## C on N's site near the interface of Al2O3 on GaN(0001), 6.1 Å into the GaN from interface 2, the N face, (000-1), of GaN against Al2O3
HSE06 results
remark: one site in one model; this method missed its lab check
thermodynamic charge transition level ε(+1/0) referenced to the GaN valence band maximum: 0.13 eV
thermodynamic charge transition level ε(0/-1) referenced to the GaN valence band maximum: 0.80 eV

## alpha-quartz SiO₂ (P3₂21), vacant silicon site next to hydrogen in an interstitial position (Va_Si–Hᵢ), spin moment 1 μB at q = 0, 0 μB at q = -1, metastable structure at q = 0 and -1
DD-r2SCAN results
remark: from an extrapolated curve; such barriers missed their lab check, and real ones can be far lower
E_b,p (classical, CC diagram, q = -1 before capture): 1.57 eV

## gas-phase dissociation P(NH2)(OtBu)2 → P(OtBu)2 + NH2
PBE0-D3(BJ)//ωB97X-D3(BJ) results
remark: not checked against measurements
bond dissociation energy at 0 K: 3.46 eV

## reaction NiCp2* → Ni(Cp)* + (Cp)* on Ni/Si-terminated NiSi(111) precovered with 7.8 Ni per nm², simulation cell of 1.54 nm² in the surface plane
rev-vdW-DF2 results
Ni-C bond length in the transition state (breaking bond): 2.31 Å
magnitude of the imaginary vibrational wavenumber at the saddle point, slab kept rigid: 71 1/cm
net Bader charge of the adsorbate at the transition state: -0.51 e
zero-point vibrational energy correction to the forward reaction barrier: -0.01 eV